First-principles data

crystal; system; functional; remark; result
cleavage of fluorine from surface-bound SiFI2, with SiI2 and F both staying adsorbed, on tetragonal MoSi2(112) terminated by silicon; -; harmonic transition-state theory on rev-vdW-DF2; "this method missed its lab check on barriers; a pose with a barely broken bond is lower; only an estimate, as no saddle converged"; lg(k_rev/s⁻¹) at 300 °C, site-normalised, unit coverages 5.8
SiBr3N(CH3)2(a) → SiBr2N(CH3)2(a) + Br(a) on the Si-terminated (10-12) face of NbSi2; -; harmonic transition-state theory on RPBE//rev-vdW-DF2; -; "lg(k_rev/s⁻¹) at 300 °C, site-normalised, unit coverages -2.6; log10 γ at 300 °C, γ = reaction probability per gas-surface collision -14.3"
reaction Ru(chd)(CO)3* → Ru(cyclo[CH2CHCHCHCHCH])(CO)3* + H* on Al-terminated RuAl(100); chd: 1,3-cyclohexadiene; harmonic transition-state theory on r2SCAN+rVV10//rev-vdW-DF2; "the same calculation in rev-vdW-DF2 missed its lab check on barriers; the barrier may be too low, as DFT didn't follow the whole path"; "lg(k_rev/s⁻¹) at 300 °C, site-normalised, unit coverages 4.9; log10 γ at 300 °C, γ = reaction probability per gas-surface collision -0.4"
surface reaction Al(CH3)Cl_ads → Al(CH3)_ads + Cl_ads on single-crystal W(110); -; harmonic transition-state theory on r2SCAN+rVV10//rev-vdW-DF2; the same calculation in rev-vdW-DF2 missed its lab check on barriers; lg(k_rev/s⁻¹) at 300 °C, site-normalised, unit coverages 8.7
the reaction RhF6* + Al* → RhF5* + AlF* on Rh(111); -; harmonic transition-state theory on rev-vdW-DF2; "this method missed its lab check on barriers; the barrier may be too low, as DFT didn't follow the whole path"; lg(k_rev/s⁻¹) at 300 °C, site-normalised, unit coverages -17.9
the reaction Cu(Cp)* + H* → Cu* + CpH* on Al-terminated θ-CuAl2(001); -; harmonic transition-state theory on r2SCAN+rVV10//rev-vdW-DF2; "the same calculation in rev-vdW-DF2 missed its lab check on barriers; the surface itself rearranges; the saddle is only one stage's, and another may be higher; DFT didn't follow the whole path"; lg(k_rev/s⁻¹) at 300 °C, site-normalised, unit coverages 3.4
reaction Ru(EtCp)(dmpd)* + H* → Ru(dmpd)* + EtCpH* on Ru(0001); EtCpH: 1-ethylcyclopentadiene, dmpd: 2,4-dimethylpentadienyl; harmonic transition-state theory on optB88-vdW//rev-vdW-DF2; "the same calculation in rev-vdW-DF2 missed its lab check on barriers; the path may rise further; only an estimate, as no saddle converged"; lg(k_rev/s⁻¹) at 300 °C, site-normalised, unit coverages -9.6
the reaction CH2CH* → CH2C* + H* on Si-terminated tetragonal WSi2(112); -; harmonic transition-state theory on RPBE//rev-vdW-DF2; "the surface itself rearranges; the barrier may be too low, as DFT didn't follow the whole path"; lg(k_rev/s⁻¹) at 300 °C, site-normalised, unit coverages 3.9
surface step SiH3OC(CH3)(CHC(CH3)(O))* → acac* + SiH3* on the Ni/Si-terminated NiSi(111) surface; acac: acetylacetonate; harmonic transition-state theory on r2SCAN+rVV10//rev-vdW-DF2; the same calculation in rev-vdW-DF2 missed its lab check on barriers; "lg(k_rev/s⁻¹) at 300 °C, site-normalised, unit coverages 1.3; log10 γ at 300 °C, γ = reaction probability per gas-surface collision 0.0"
step in which adsorbed Al(CH3)2 and adsorbed TaBr5 react to give adsorbed Al(CH3)2Br and adsorbed TaBr4 on Al-terminated Al3Ta(110); -; harmonic transition-state theory on RPBE//rev-vdW-DF2; -; lg(k_rev/s⁻¹) at 300 °C, site-normalised, unit coverages -1.2
Si2H6(a) → SiH3SiH2(a) + H(a) on the Si-terminated (110) face of Mo5Si3; -; harmonic transition-state theory on r2SCAN+rVV10//rev-vdW-DF2; "the same calculation in rev-vdW-DF2 missed its lab check on barriers; it probably has a faster way to split; no saddle, as the path falls straight to the products; a reactant or product has no intact minimum"; lg(k_rev/s⁻¹) at 300 °C, site-normalised, unit coverages 5.4
reaction Sc(CH3CH(CH2)CH3)Cp2* → ScCp2* + CH3CH(CH2)CH3* on Al/Sc-terminated Al3Sc(111); -; harmonic transition-state theory on r2SCAN+rVV10//rev-vdW-DF2; the same calculation in rev-vdW-DF2 missed its lab check on barriers; lg(k_rev/s⁻¹) at 300 °C, site-normalised, unit coverages 4.8